First-principles data

Compound & Case & Method & Remark & Core-level W 4f7/2 binding energy (from the Fermi level, calibrated to one measured line) [eV] & Core-level W 4f7/2 binding-energy shift (relative to the substrate's own line) [eV] \\
\hline
clean W(110) & surface W atom (bonded to H and 10 W, and to Si of the adsorbate; level with the adsorbate-free surface's top heavy atom; one of 3 alike) beside the adsorbed product of the step SiH3* → SiH2* + H* (earlier: SiH4 dissociates at its bond to H), surface coverage 0.88 nm⁻² & PBEsol ΔSCF on r²SCAN+rVV10 geometries & its lab check passed, but had no case like this; the product may have lower forms & 31.17 & -0.23 \\